Compound  Space group  System  Method  Remark  Result
AgAu₂CaZn₂  P3̄m1, No. 164  -  r2SCAN+SOC  -  mean density of states in a window of roughly ±0.2 eV centred on E_F 0.332 states/eV per atom
Sr3Sc2Cu2O5Se2  I4/mmm  neutral Cu vacancy, 28-atom cell  r²SCAN  -  average outward movement of the atoms coordinating the defect site -0.015 Å; maximum host-atom displacement Δr_max 0.265 Å
NNb₃  Pnma, No. 62  -  GGA-PBEsol  -  E_form -0.71 eV atom⁻¹
SnSe2  -  sheet  HSE  -  E_vac − E_CBM 5.09 eV
(001) AsBaF surface  Cmcm, No. 63  film thickness 6.5 Å  vdW-DF  -  ionization energy 2.87 eV
AsBiHg  P3m1, No. 156  neutral Hg vacancy, supercell size: 27 atoms, reference: pure elements  r²SCAN  -  E_f 0.15 eV
Yb3Co  Pnma  (100) surface, 3.6 Å film  GGA-PBEsol  -  E_surf 0.87 J m-2
CaHf₃N₄  P6₃/mmc, No. 194  neutral interstitial N, supercell size: 48 atoms, reference: pure elements  SevenNet-l3i5 (machine-learned potential)  -  E_f 1.97 eV
Ba3MoO6  C2/m  Sr substituting for Ba (6-fold site), 1 in 12  HSE  doubtful: it includes the strain energy of another functional's geometry  energy of substitution -0.67 eV
thortveitite-type Ca2As2O7  C2/m  H substituting for O (site 1 of 3), 1 in 21  HSE  -  net spin magnetisation per cell 1 μB; maximum site-projected spin moment 0.080 μB
CrF₈Mn₂Sr  Cmmm, No. 65  -  GGA-PBEsol  not the ground state  conduction-band effective mass 0.66 m₀
FePt3  P63/mmc  (10-11) surface, 9.7 Å film  HSE  -  mean density of states in a window of roughly ±0.2 eV centred on E_F 0.464 states/eV per atom; spin polarization near the Fermi level -23.04 %; maximum site-projected spin moment 3.831 μB